Within GFN1-xTB (tight binding), Be3CdTe4 (space group P-43m) (at the lattice parameters of Be3ZnTe4) is found to have a lowest q = 0 optical phonon frequency ν_opt (minus sign if imaginary) of 70.36 1/cm.